Calculated properties

Ni monomer on W(100) by r2SCAN+rVV10 (remark: the slab's magnetism may be an artefact) => size of the adatom's Hirshfeld spin moment at the activated state of the easiest hop 0.01 μ_B